Calculated properties

* (010) β-Ga2O3 hydroxylated to 5.8 bridging and 5.8 terminal OH/nm², C atom (in C6H18N3Zr; bonded to 3 H and N; one of 6 alike) of the adsorbed product of the step O-H* + Zr(NMe2)4 → O-Zr(NMe2)3* + HNMe2, surface coverage 0.73 nm⁻²: r2SCAN+rVV10 (remark: the product may have lower forms) shortest bond length C-H 1.09 Å, longest bond length C-H 1.10 Å, bond length C-N 1.44 Å, height above the adsorbate-free surface's top heavy atom 3.1 Å
* β-Si3N4(0001) surface with 6.0 OH and 6.0 NH groups per nm², C atom (in C11H24HfN3; bonded to 3 H and N; one of 6 alike) of reacted HfCp(NMe2)3 (turned into C11H24HfN3 (with H from the slab, on O)), surface coverage 0.67 nm⁻²: r2SCAN+rVV10 (remark: the surface is metastable, as it has a lower form; other products may be lower) shortest bond length C-H 1.09 Å, longest bond length C-H 1.10 Å, bond length C-N 1.45 Å, height above the adsorbate-free surface's top heavy atom 2.5 Å
* clean TiN(100) slab, C atom (bonded to 3 H and B) of intact adsorbed BMe3, surface coverage 0.86 nm⁻²: r2SCAN+rVV10 shortest bond length C-H 1.10 Å, longest bond length C-H 1.11 Å, bond length C-B 1.64 Å, height above the adsorbate-free surface's top heavy atom 2.5 Å
* hydroxylated α-Al2O3(0001) termination with 15.3 μ-OH/nm², C atom (in a molecule with no bond to the surface; bonded to 3 H and N; one of 4 alike) of intact adsorbed W(NtBu)2(NMe2)2, surface coverage 0.73 nm⁻²: r2SCAN+rVV10 shortest bond length C-H 1.09 Å, longest bond length C-H 1.10 Å, bond length C-N 1.46 Å, height above the adsorbate-free surface's top heavy atom 3.2 Å
* hydroxylated monoclinic ZrO2(-111), with 4.5 bridging OH per nm², C atom (bonded to 3 H and C; one of 2 alike) of intact adsorbed Hf(MeCp)2Me(OMe), coverage 0.75 per nm²: r2SCAN+rVV10 shortest bond length C-H 1.09 Å, longest bond length C-H 1.10 Å, bond length C-C 1.49 Å, height above the adsorbate-free surface's top heavy atom 1.8 Å
* a-SiO2 with F coverage of 4.1 nm⁻², C atom (in C8H24MoN4; bonded to 3 H and N; one of 8 alike) of reacted Mo(NMe2)4 (inserted into a surface Si-O bond), surface coverage 0.69 nm⁻²: r2SCAN+rVV10 (remark: one small patch, and a learned potential made the glass; the surface is metastable, as it has a lower form; other products may be lower) shortest bond length C-H 1.09 Å, longest bond length C-H 1.10 Å, bond length C-N 1.45 Å, height above the adsorbate-free surface's top heavy atom 2.6 Å
* clean Mo(110), C atom (bonded to 3 H and Si; one of 3 alike) of intact adsorbed SiMe3F, surface coverage 0.89 nm⁻²: r2SCAN+rVV10 (remark: at best metastable, as a reacted form is lower) shortest bond length C-H 1.09 Å, longest bond length C-H 1.10 Å, bond length C-Si 1.85 Å, height above the adsorbate-free surface's top heavy atom 3.7 Å
* bare anatase TiO2(101), C atom (in CH3Al; bonded to 3 H and Al) of the adsorbed product of the step AlMe2* → AlMe* + Me* (earlier: AlMe3 monomer dissociates at its bond to Me), coverage 0.86 per nm²: r2SCAN+rVV10 (remark: the product may have lower forms) shortest bond length C-H 1.09 Å, longest bond length C-H 1.10 Å, bond length C-Al 1.95 Å, height above the adsorbate-free surface's top heavy atom 2.0 Å
* clean Cu(111), C atom (bonded to 3 H and C; one of 2 alike) of intact adsorbed AlMe2(OiPr), surface coverage 0.67 nm⁻²: r2SCAN+rVV10 shortest bond length C-H 1.09 Å, longest bond length C-H 1.10 Å, bond length C-C 1.51 Å, height above the adsorbate-free surface's top heavy atom 3.2 Å
* clean MgO(100) slab, C atom (bonded to 3 H and C; one of 6 alike) of intact adsorbed SiH2(NHtBu)2, surface coverage 0.71 nm⁻²: r2SCAN+rVV10 shortest bond length C-H 1.09 Å, longest bond length C-H 1.10 Å, bond length C-C 1.53 Å, height above the adsorbate-free surface's top heavy atom 3.4 Å
* H/Ru(0001) (1 ML, fcc hollow), C atom (in C8H23N2Si; bonded to 2 H, N and C; C-N 1.46 Å, C-C 1.52 Å; one of 2 alike) of reacted SiH2(NEt2)2 (turned into C8H23N2Si (with H from the slab, on Ru)), surface coverage 0.63 nm⁻²: r2SCAN+rVV10 (remark: other products may be lower) shortest bond length C-H 1.09 Å, longest bond length C-H 1.10 Å, height above the adsorbate-free surface's top heavy atom 3.8 Å
* W(110) with one threefold-site O atom per two top-layer W atoms (2×1 periodicity), C atom (in CH3; bonded to 3 H, and to 3 W of the surface) of the adsorbed product of the step AlMe3 → AlMe2* + Me*, surface coverage 0.88 nm⁻²: r2SCAN+rVV10 (remark: the product may have lower forms) shortest bond length C-H 1.10 Å, longest bond length C-H 1.11 Å, shortest bond length C-W (to the surface) 2.26 Å, longest bond length C-W (to the surface) 2.73 Å, height above the adsorbate-free surface's top heavy atom 0.7 Å
* hydroxylated wurtzite ZnO(0001) (5.6 bridging OH/nm²), C atom (in C2H5; bonded to 2 H and C, and to Zn of the surface) of reacted AlEt3 (split into C4H10Al (on O) and C2H5 (on Zn)), surface coverage 0.92 nm⁻²: r2SCAN+rVV10 (remark: the slab has an unscreened polarization field; other products may be lower) shortest bond length C-H 1.09 Å, longest bond length C-H 1.10 Å, bond length C-C 1.53 Å, bond length C-Zn (to the surface) 2.00 Å, height above the adsorbate-free surface's top heavy atom 0.9 Å